When SnRh2SrAs in P4/nmm is calculated with DFT-r2SCAN, the mean atoms-in-molecules (AIM) basin volume for Sr is 17.7 Å3, the mean atoms-in-molecules (AIM) basin volume for Rh is 21.1 Å3, the mean atoms-in-molecules (AIM) basin volume for Sn is 20.9 Å3 and the mean atoms-in-molecules (AIM) basin volume for As is 19.6 Å3.
When Zn4TiSc5 in P4/mmm is calculated with DFT-r2SCAN, the mean atoms-in-molecules (AIM) basin volume for Sc is 12.8 Å3, the mean atoms-in-molecules (AIM) basin volume for Ti is 26.9 Å3 and the mean atoms-in-molecules (AIM) basin volume for Zn is 24.9 Å3.